{"formula": "inverse Heusler Mn2RuSi", "case": "(110) facet, slab thickness = 4.0 Å", "xc": "PBE", "DOS near EF (about ±0.2 eV) [states/eV per atom]": 1.092, "electron spin polarization in an energy window around EF [%]": -30.44, "maximum site-projected spin moment [μ_B]": 3.500}
{"formula": "Ti2Cu", "sg": "#139", "case": "(001) facet, slab thickness = 15.9 Å", "xc": "r²SCAN", "nearest-neighbor distance averaged over all atoms [Å]": 2.676, "slab thickness between the outermost nuclei [Å]": 13.96, "minimum distance between any two atoms [Å]": 2.663}
{"formula": "ScNbB2", "sg": "#31", "case": "(100) facet, slab thickness = 4.7 Å", "xc": "PBE", "DOS near EF (about ±0.2 eV) [states/eV per atom]": 0.531}
{"formula": "Co", "sg": "Fm-3m", "case": "(110) surface, 11.2 Å film", "xc": "PBE", "total magnetic moment per atom [μB per atom]": 1.69}
{"formula": "wurtzite AlN", "sg": "#186", "case": "(11-20) facet, slab thickness = 9.4 Å", "observed": "bulk AlN (2H, P63mc): band gap = 6.2 eV (300 K)", "xc": "HSE06@PBE", "calculated energy gap [eV]": 4.30}
{"formula": "YTaSi2", "sg": "#26", "case": "(010) facet, slab thickness = 15.9 Å", "xc": "RPBE", "DOS near EF (about ±0.2 eV) [states/eV per atom]": 0.488}
{"formula": "Zn3CdTe4", "sg": "#215", "xc": "MACE-MPA-0 (machine-learned potential)", "maximum phonon frequency at Γ (simulation cell) [cm⁻¹]": 159.1, "enthalpy of mixing ΔH_mix from the F-43m end members ZnTe and CdTe [meV per atom]": 10.29}
{"formula": "EuGe2-type CaSi2", "sg": "P-3m1", "case": "(11-20) surface, 11.6 Å film", "xc": "LDA (VWN)", "DOS near EF (about ±0.2 eV) [states/eV per atom]": 0.225}
{"formula": "Ge3N4", "case": "(0001)-oriented film, ≈8-Å-thick layer", "xc": "HSE06@PBE", "calculated min. direct gap [eV]": 1.864}
{"formula": "CsLiTeO4", "sg": "#82", "case": "(100) facet, slab thickness = 9.1 Å", "xc": "PBE", "surface energy σ [J/m^2]": 0.24}
{"formula": "Cu3AsSe4", "sg": "I-42m", "case": "Zn substituting for Cu (site 1 of 2), 1 in 12", "xc": "LAK", "DOS near EF (about ±0.4 eV) [states/eV per atom]": 0.317}
{"formula": "In2AlAs3", "sg": "#9", "case": "(010) facet, slab thickness = 12.8 Å", "xc": "PBEsol", "remark": "doubtful: it includes the strain energy of another functional's geometry", "surface energy σ [J/m^2]": 0.70}